First-principles data

Task: estimate the HSE06 with spin–orbit coupling result for n-type carriers in octalithium stannate [R-3].
Answer: 900 K Seebeck coefficient when doped to 1e+18 carriers per cubic centimeter -572 μV K⁻¹, 900 K Seebeck coefficient when doped to 1e+19 carriers per cubic centimeter -375 μV K⁻¹ and 900 K Seebeck coefficient when doped to 1e+20 carriers per cubic centimeter -188 μV K⁻¹

Q: What does r2SCAN with spin–orbit coupling give for holes in K2AgAs [Cmcm]?
A: The 900 K Seebeck coefficient when doped to 1e+18 carriers per cubic centimeter is 807 μV K⁻¹, the 900 K Seebeck coefficient when doped to 1e+19 carriers per cubic centimeter is 617 μV K⁻¹, the 900 K Seebeck coefficient when doped to 1e+20 carriers per cubic centimeter is 419 μV K⁻¹ and the 900 K Seebeck coefficient when doped to 1e+21 carriers per cubic centimeter is 225 μV K⁻¹.

Q: What does r2SCAN with spin–orbit coupling give for holes in HgO [P3221]?
A: The 900 K Seebeck coefficient when doped to 1e+18 carriers per cubic centimeter is 814 μV K⁻¹, the 900 K Seebeck coefficient when doped to 1e+19 carriers per cubic centimeter is 621 μV K⁻¹, the 900 K Seebeck coefficient when doped to 1e+20 carriers per cubic centimeter is 423 μV K⁻¹ and the 900 K Seebeck coefficient when doped to 1e+21 carriers per cubic centimeter is 228 μV K⁻¹.

Q: What does r2SCAN with spin–orbit coupling give for n-type carriers in lead zirconate titanate 50/50 [Cm]?
A: The 900 K Seebeck coefficient when doped to 1e+18 carriers per cubic centimeter is -738 μV K⁻¹, the 900 K Seebeck coefficient when doped to 1e+19 carriers per cubic centimeter is -540 μV K⁻¹, the 900 K Seebeck coefficient when doped to 1e+20 carriers per cubic centimeter is -346 μV K⁻¹ and the 900 K Seebeck coefficient when doped to 1e+21 carriers per cubic centimeter is -175 μV K⁻¹.